## m-Hf<sub>0.5</sub>Zr<sub>0.5</sub>O<sub>2</sub> (100) slab in vacuum (P21/c, 6 cation layers), 2 HCl adsorbed on each side of the slab per 27 Å² cell, alternating Hf and Zr cation planes
one-shot HSE06 on r2SCAN+rVV10 orbitals and geometries results
remark: this method missed its lab check; sensitive to the arrangement of H; the k-mesh can miss a band edge
IE from the bulk valence band edge (two-face mean): 9.36 eV